Computed values

Within transition-state theory on ωB97M-V//r2SCAN+rVV10, tricarbonyl(trimethylenemethane)ruthenium adsorbed on a full inhibitor layer of phenol (bound by phenol → C6H5O* + H*; 1.7 per nm²), less one molecule per cell, on amorphous Si3N4 with surface densities of 4.3 NH2 and 4.3 NH per nm² (in-plane cell area 1.16 nm², pressure of the gas 10 Pa) (remark: not checked against measurements; one patch of a glass that a learned potential made; the slab has a lower form; with estimated vibrations) is found to have a lg θeq for molecular adsorption at 250 °C, with no reactions considered of -6.6. Tetrakis(dimethylamido)hafnium adsorbed on a full inhibitor layer of butanethiol (bound by BuSH → C4H9S* + ½ H2; 7.0 per nm²) on bare Rh(111) surface (in-plane cell area 0.99 nm², pressure of the gas 10 Pa) was studied in transition-state theory on optB88-vdW//r2SCAN+rVV10 (remark: not checked against measurements; its electronic state is in doubt; r2SCAN+rVV10's magnetism here may be an artefact; with estimated vibrations), where its lg θeq for molecular adsorption at 250 °C, with no reactions considered equals -9.0. Within transition-state theory on HSE06-D3(BJ)//r2SCAN+rVV10, tetrakis(tert-butoxo)hafnium adsorbed on chlorinated (-111) surface of monoclinic HfO2 with terminal and bridging Cl coverages of 2.3 and 6.9 nm⁻², respectively (in-plane cell area 1.31 nm², pressure of the gas 10 Pa) (remark: not checked against measurements; includes the strain of a crowded layer) is found to have a lg θeq for molecular adsorption at 250 °C, with no reactions considered of -4.6. Mo(C6H6)2 adsorbed on a full inhibitor layer of butanethiol (bound by BuSH → C4H9S* + ½ H2; 6.1 per nm²), less one molecule per cell, on bare W(110) surface (in-plane cell area 1.48 nm², pressure of the gas 10 Pa) was studied in transition-state theory on optB88-vdW//r2SCAN+rVV10 (remark: not checked against measurements; a structure isn't fully relaxed; the reference layer relaxed to a lower form; with estimated vibrations), where its lg θeq for molecular adsorption at 250 °C, with no reactions considered equals -7.0. Within transition-state theory on HSE06-D3(BJ)//r2SCAN+rVV10, bis(ethylcyclopentadienyl)ruthenium adsorbed on a full inhibitor layer of aniline (bound by aniline + OH* → C6H6N* + H2O; 4.3 per nm²) on a-InGaZnO4 slab with 6.9 surface OH per nm² (in-plane cell area 1.16 nm², pressure of the gas 10 Pa) (remark: not checked against measurements; one patch of a glass that a learned potential made; the slab has a lower form; with estimated vibrations) is found to have a lg θeq for molecular adsorption at 250 °C, with no reactions considered of -7.3. Within transition-state theory on optB88-vdW//r2SCAN+rVV10, tricarbonyl(trimethylenemethane)ruthenium adsorbed on a full inhibitor layer of imidazole (bound by imidazole → C3H3N2* + ½ H2; 3.9 per nm²), less one molecule per cell, on clean TiN(100) (in-plane cell area 1.78 nm², pressure of the gas 10 Pa) (remark: not checked against measurements; with estimated vibrations) is found to have a lg θeq for molecular adsorption at 250 °C, with no reactions considered of -1.6. Within transition-state theory on r2SCAN+rVV10, MoCl5 adsorbed on a full inhibitor layer of butylphosphonic acid (bound by BuPO3H2 → PC4H10O3* + ½ H2; 5.2 per nm²) on bare cubic TaN(100), distorted (1.54 nm² cell, gas at 10 Pa) (remark: not checked against measurements; each molecule is taken to wait as the bound ion; its electronic state is in doubt; the adsorbed precursor is ionized, so this holds only at about one per cell; the ideal slab's distortion is peculiar to this cell; with estimated vibrations) is found to have a lg θeq for molecular adsorption at 400 °C, with no reactions considered of 0.0. Mo(CO)6 adsorbed on a full inhibitor layer of iodoethane (bound by EtI → C2H5* + I*; 2.6 per nm²) on bare Mo(110) (1.54 nm² cell, gas at 10 Pa) was studied in transition-state theory on optB88-vdW//r2SCAN+rVV10 (remark: not checked against measurements; it binds more strongly between the inhibitors; the inhibitors move aside, over an unknown barrier; with estimated vibrations), where its lg θeq for molecular adsorption at 250 °C, with no reactions considered equals -9.3. Within transition-state theory on rev-vdW-DF2//r2SCAN+rVV10, H2O adsorbed on a full inhibitor layer of butyl(dimethylamino)dimethylsilane (bound by SiMe2(nBu)(NMe2) → SiC8H20N* + ½ H2; 1.3 per nm²) on bare Cu(111) surface (in-plane cell area 1.48 nm², pressure of the gas 10 Pa) (remark: r2SCAN+rVV10 missed its lab check on layers' densities and losses) is found to have a lg θeq for molecular adsorption at 250 °C, with no reactions considered of -6.4. Within transition-state theory on rev-vdW-DF2//r2SCAN+rVV10, bis(ethylbenzene)molybdenum adsorbed on Si(100)-2×1:Cl, with a single Cl on every dimer atom (in-plane cell area 1.18 nm², pressure of the gas 10 Pa) (remark: not checked against measurements; a structure isn't fully relaxed; an electron probably moves on adsorption) is found to have a lg θeq for molecular adsorption at 250 °C, with no reactions considered of -5.1. H2O adsorbed on a full inhibitor layer of butyltrihydroxysilane (bound by Si(nBu)(OH)3 + H* → SiC4H11O2* + H2O; 2.8 per nm²) on a-SiO2 slab with 4.1 surface OH per nm² (in-plane cell area 1.45 nm², pressure of the gas 10 Pa) was studied in transition-state theory on ωB97M-V//r2SCAN+rVV10 (remark: r2SCAN+rVV10 missed its lab check on layers' densities and losses; one patch of a glass that a learned potential made; the slab has a lower form), where its lg θeq for molecular adsorption at 250 °C, with no reactions considered equals -4.7. Bis(ethylcyclopentadienyl)ruthenium adsorbed on a full inhibitor layer of butanethiol (bound by BuSH + OH* → C4H9S* + H2O; 3.8 per nm²) on native-oxide model for ruthenium consisting of a disordered RuO2 layer on Ru(0001) with 3.8 OH per square nanometre (in-plane cell area 1.57 nm², pressure of the gas 10 Pa) was studied in transition-state theory on rev-vdW-DF2//r2SCAN+rVV10 (remark: not checked against measurements; its electronic state is in doubt; one patch of a glass that a learned potential made; with estimated vibrations), where its lg θeq for molecular adsorption at 250 °C, with no reactions considered equals -9.4. Within transition-state theory on rev-vdW-DF2//r2SCAN+rVV10, H2 adsorbed on Cu2O(100) with 5.6 bridging OH per nm² (a model of copper's native oxide), carrying the product of O-H* + Mo(NMe2)4 → O-Mo(NMe2)3* + HNMe2 (in-plane cell area 1.43 nm², pressure of the gas 10 Pa) (remark: not checked against measurements) is found to have a lg θeq for molecular adsorption at 250 °C, with no reactions considered of -8.6. MoCl5 adsorbed on a full inhibitor layer of 3-hexyne (bound by hexyne + H* → C6H11*; 2.8 per nm²), less one molecule per cell, on OH-covered wurtzite CoO(0001) (5.7 bridging OH/nm²) as a model for the native oxide on Co (in-plane cell area 1.40 nm², pressure of the gas 10 Pa) was studied in transition-state theory on rev-vdW-DF2//r2SCAN+rVV10 (remark: not checked against measurements; this method nearly closes the oxide's gap; with estimated vibrations), where its lg θeq for molecular adsorption at 400 °C, with no reactions considered equals 0.0. Tetrakis(dimethylamido)hafnium adsorbed on a full inhibitor layer of butanethiol (bound by BuSH + OH* → C4H9S* + H2O; 5.8 per nm²) on hydroxylated hexagonal La2O3(0001), with 10.0 OH per nm² (1.20 nm² cell, gas at 10 Pa) was studied in transition-state theory on ωB97M-V//r2SCAN+rVV10 (remark: not checked against measurements; the slab has a lower form; the surface has many forms, and lower ones may exist; with estimated vibrations), where its lg θeq for molecular adsorption at 250 °C, with no reactions considered equals -9.4. Within transition-state theory on r2SCAN+rVV10, MoCl5 adsorbed on a full inhibitor layer of (dimethylamino)trimethylsilane (bound by SiMe3(NMe2) + H* → SiC3H9* + C2H7N; 2.7 per nm²), less one molecule per cell, on amorphous MoO3 surface bearing 4.1 OH groups per square nanometer, a model of the native oxide on Mo metal (in-plane cell area 1.46 nm², pressure of the gas 10 Pa) (remark: not checked against measurements; one patch of a glass that a learned potential made; with estimated vibrations) is found to have a lg θeq for molecular adsorption at 400 °C, with no reactions considered of -5.5. H2 adsorbed on amorphous WO3 with 4.1 OH per nm² (a model of tungsten's native oxide), carrying the product of O-H* + Ru(cymene)(chd) → O-Ru(chd)(cymene·H)* (in-plane cell area 1.46 nm², pressure of the gas 10 Pa) was studied in transition-state theory on HSE06-D3(BJ)//r2SCAN+rVV10 (remark: not checked against measurements; one patch of a glass that a learned potential made), where its lg θeq for molecular adsorption at 250 °C, with no reactions considered equals -6.9. Within transition-state theory on r2SCAN+rVV10, (2,4-dimethylpentadienyl)(ethylcyclopentadienyl)ruthenium adsorbed on a full inhibitor layer of ethanol (bound by EtOH → C2H5O* + ½ H2; 5.7 per nm²), less one molecule per cell, on bare Ru(0001) surface (in-plane cell area 1.57 nm², pressure of the gas 10 Pa) (remark: not checked against measurements; with estimated vibrations) is found to have a lg θeq for molecular adsorption at 250 °C, with no reactions considered of -9.6. H2 adsorbed on a full inhibitor layer of ethanol (bound by EtOH + OH* → C2H5O* + H2O; 4.5 per nm²) on hydroxylated monoclinic ZrO2(-111) with 4.5 bridging OH nm⁻² (in-plane cell area 1.33 nm², pressure of the gas 10 Pa) was studied in transition-state theory on rev-vdW-DF2//r2SCAN+rVV10 (remark: r2SCAN+rVV10 missed its lab check on layers' densities and losses), where its lg θeq for molecular adsorption at 250 °C, with no reactions considered equals -8.3. Bis(ethylcyclopentadienyl)ruthenium adsorbed on a full inhibitor layer of (dimethylamino)trimethylsilane (bound by SiMe3(NMe2) → SiC5H14N* + ½ H2; 2.0 per nm²), less one molecule per cell, on clean β-Mo2N-type tetragonal W2N(001) (in-plane cell area 1.46 nm², pressure of the gas 10 Pa) was studied in transition-state theory on rev-vdW-DF2//r2SCAN+rVV10 (remark: not checked against measurements; its electronic state is in doubt; the slab has a lower form; with estimated vibrations), where its lg θeq for molecular adsorption at 250 °C, with no reactions considered equals -5.9. H2 adsorbed on a full inhibitor layer of acetic acid (bound by AcOH → C2H3O2* + ½ H2; 6.8 per nm²) on bare Co(0001) surface (in-plane cell area 1.47 nm², pressure of the gas 10 Pa) was studied in transition-state theory on r2SCAN+rVV10 (remark: this method missed its lab check on layers' densities and losses; includes a rearrangement of the surface), where its lg θeq for molecular adsorption at 250 °C, with no reactions considered equals -10.9. Within transition-state theory on ωB97M-V//r2SCAN+rVV10, aniline adsorbed on Ge(100)-2×1:H, with a single H on every dimer atom (in-plane cell area 1.28 nm², pressure of the gas 10 Pa) (remark: not checked against measurements) is found to have a lg θeq for molecular adsorption at 250 °C, with no reactions considered of -8.3.